First-principles data

| formula | space group | case | functional | remark | result |
|---|---|---|---|---|---|
| In-Ga-O in the amorphous phase (In:Ga at. ratio 3:1) | - | In atom (bonded to 6 O at 2.15 to 2.47 Å), defect-free, quenched sample 1 | LAK on r²SCAN geometries | such values missed their lab check, which had only other elements; a learned potential made the glass | quadrupole coupling C_Q of ¹¹⁵In 199 MHz |
| Cl/Si(100)-(2×1) (two Cl per dimer, one on each atom) | - | one impact of a neutral 50 eV Ar atom, incident along the normal, aimed at a point 0.1 Å from the highest atom, which is Cl, on a line that passes 0.10 Å from Cl 1.9 Å above the top and 0.67 Å from Si at the top, slab at 0 K, depths below the host's highest atom, negative above it | r²SCAN molecular dynamics | one trajectory, not a mean | distance from the projectile to its nearest atom (at 54.7 fs) 3.45 Å; distance from the projectile to its nearest atom (at 92.1 fs) 3.14 Å; distance from the projectile to its nearest atom (at 133.7 fs) 3.16 Å; distance from the projectile to its nearest atom (at 173.9 fs) 3.44 Å; distance from the projectile to its nearest atom (at 215.9 fs) 3.87 Å |
| the reaction CH3CH2CH2CH3* → CH3CH2CH2CH2* + H* on Al/Ir-terminated IrAl(110) | - | - | r²SCAN+rVV10//rev-vdW-DF2 | not checked against measurements | reaction energy (each species adsorbed separately) -0.22 eV |
| Si0.5Ge0.5(100)-(2×1), with one H on each dimer atom, then modified (H replaced by F: 3.3 per nm²) | - | recoil ejection of SiF from the surface, kick along the outward normal to the group SiF as a whole, which has 3 Si-Ge bonds to the surface and whose Si lies 1.52 Å below the highest atom, 1.22 nm² cell at 0 K, one trajectory after a recoil of 7.502 eV | r²SCAN molecular dynamics | - | greatest force pulling the SiF back 4.18 eV/Å; rise of the SiF at the greatest force 1.05 Å; angle of its flight from the normal (as the SiF comes clear) 44 degrees; kinetic energy of its lateral motion (as the SiF comes clear) 0.43 eV; kinetic energy of its rotation and vibration (as the SiF comes clear) 0.01 eV; kinetic energy of the slab (as the SiF comes clear) 0.48 eV |
| Ru(0001) (clean surface) | - | reaction Ti(NMe2)4 → C8H23N4Ti* + H* (by C-H scission; Ti(NMe2)4 = tetrakis(dimethylamido)titanium) at a full inhibitor layer of (dimethylamino)trimethylsilane (bound by SiMe3(NMe2) → SiC5H14N* + ½ H2; 1.9 per nm²), less one molecule per cell,, 1.57 nm² cell | rev-vdW-DF2//r²SCAN+rVV10 | not checked against measurements; an unconfirmed saddle; the inhibitors move aside, over an unknown barrier | transition-state energy (relative to the separated reactants) -1.75 eV; shift of the transition-state energy by the inhibitor (inhibited less uninhibited surface, each at its best site) 0.90 eV |
| wurtzite AlN with Zn on 16.7% of the cation sites and Hf on 16.7% of the cation sites | - | (0001) film at +2% biaxial strain, one quasi-random Al32Zn8Hf8N48 cell | r²SCAN | not checked against measurements | longitudinal sound speed along c at open circuit 7.27 km/s |
| In–O bond cleavage in In(OH)F(H₂O)-OIn(OH)₂(H₂O) (a cluster model of In₂O₃) by H₃PO₄ in aqueous solution | - | 3 further explicit waters, etchant at 1 mol/L, a path on which the metal first binds the new group | LC-ωPBE-D3(BJ)/SMD//B3LYP-D4 | this method missed its lab check; the change with temperature is unreliable; the metal has fewer neighbors than in many solids, so may react far more easily than its film; the metal may hold too few waters; ωB97M-V's barriers on metals are below measured ones; forms with a further bridge, which can be much lower, were left out | log10 of the Eyring rate per bond in s⁻¹ (80 °C, 1 mol/L of etchant) 6.3; log10 of the Eyring rate per bond in s⁻¹ (160 °C, 1 mol/L of etchant) 7.4 |
| a-SiO₂ (1 OH : 6 Si) with a single Ru interstitial | - | charge +2, mean over cells' lowest sites | r²SCAN | the glass is a bond-switching model | Bader charge of Ru 1.37 e; net spin moment 3.3 μB |
| the reaction TiF4* + AlCl3* → AlCl3F* + TiF3* on Al-terminated γ-TiAl(110) | - | - | optB88-vdW//rev-vdW-DF2 | this method puts whole depositions too far uphill | reaction energy (each species adsorbed separately) 0.83 eV |
| the gas-phase dissociative electron attachment e⁻ + Zr(NCO)(OMe)3 → Zr(OMe)3⁻ + NCO | - | - | PBE0-D3(BJ)//ωB97X-D3(BJ) | not checked against measurements | thermochemical threshold energy at 0 K 4.97 eV |
| Rh | Fm-3m | free-standing 1.32 nm thick (111) film, 6 atomic layers | r²SCAN | magnetic here, unlike the bulk, perhaps spuriously | relaxed interlayer spacing (layers 1 and 2 from the top) 2.157 Å; relaxed interlayer spacing (layers 2 and 3 from the top) 2.179 Å; relaxed interlayer spacing (layers 3 and 4 from the top) 2.213 Å |
| Co dopant at the coincidence-site-lattice interface between Ru(0001) and two stacked graphene sheets | - | substituting on the most open Ru site, one solute atom per 0.82 nm², matched at 13:16 surface cells, rotated by 13.9°, graphene strained by -1% and -1% | r²SCAN+rVV10 | not checked against measurements; an idealized interface, with no sites tried inside the graphene | segregation energy from a substitutional site in bulk Ru (negative if bound) -0.57 eV |
| molecular O₂ interstitial defect in amorphous InGaO (In/Ga = 2/1) | - | at a site beside a void where it rests at charge 0 as a triplet O2 molecule, with O bonded to In at 2.60 Å, and O bonded to In at 2.54 Å | HISS | a learned potential made the glass; not checked against measurements, and a related check on crystals missed; one site in one model; includes a lasting rearrangement of the glass | transition level below conduction band (0/-2) 1.33 eV; transition level below conduction band (0/-1) 1.33 eV; transition level below conduction band (-1/-2) 1.33 eV |
| near-interface oxygen vacancy in a-ZrO₂/a-SiO₂ | - | 1.2 Å into the amorphous ZrO2 from interface 1, total charge +2, reaction: H in the O vacancy + H on a nearby anion → the vacancy + H2 | HISS | one path at one site in one model; an end point may not be fully relaxed; more than one step, with one saddle converged; not checked against measurements | forward barrier 0.67 eV; reverse barrier 1.22 eV |
| gas-phase reaction HfI4 + HF → HfFI3 + HI | - | - | transition-state theory on ωB97M(2)//PBE0-D3(BJ) | not checked against measurements; the barrier from the reactants' complex may be much higher | log10 of the rate per molecule in s⁻¹ under 100 Pa of the co-reactant (200 °C) 1.6; log10 of the rate per molecule in s⁻¹ under 100 Pa of the co-reactant (300 °C) 2.0; log10 of the rate per molecule in s⁻¹ under 100 Pa of the co-reactant (400 °C) 2.2 |
| rhombohedral LaAlO3 | R-3c | N on O's site, in its lowest form at each charge | HSE | rough, as the host's stress is far from linear; not checked against measurements | pressure coefficient of the transition level's height above the valence band (+3/0) -24 meV/GPa; pressure coefficient of the transition level's depth below the conduction band (+3/0) 15 meV/GPa |